| Formula | Space group | Case | Functional | Remark | Average phonon-defect relaxation rate 1/τ at 0.5 THz, force-constant change only [ns⁻¹] | Average phonon-defect relaxation rate 1/τ at 1 THz, force-constant change only [ns⁻¹] | Average phonon-defect relaxation rate 1/τ at 1.5 THz, force-constant change only [ns⁻¹] | Average phonon-defect relaxation rate 1/τ at 2 THz, force-constant change only [ns⁻¹] | Average phonon-defect relaxation rate 1/τ at 3 THz, force-constant change only [ns⁻¹] | Average phonon-defect relaxation rate 1/τ at 4 THz, force-constant change only [ns⁻¹] |
|---|---|---|---|---|---|---|---|---|---|---|
| zinc-blende GaAs | F-43m | Li on Ga's site, charge -2, no free-carrier scattering, 1e20 defects/cm³ | HSE06 (partly with r²SCAN force constants) + T-matrix and Boltzmann transport | the same calculation in r2SCAN missed its lab check on dopants that give free carriers; the defect's scattering is probably a little low; the change in the bonds probably reaches beyond the atoms calculated; from a small supercell, whose images affect the defect strongly | 0.047 | 1.0 | 14 | 90 | 49 | 52 |